Computed values

compound	space group	case	theory	antisite concentration at 1000 K from a cluster expansion fitted to a machine-learned potential [%]	chemical ordering energy from a cluster expansion fitted to a machine-learning potential [meV per atom]
Bi2Mg2Te5	P-3m1, No. 164	pair: Bi Mg	PET-MAD, in a cluster expansion on structures that the potential relaxed and DFT didn't	17.8	38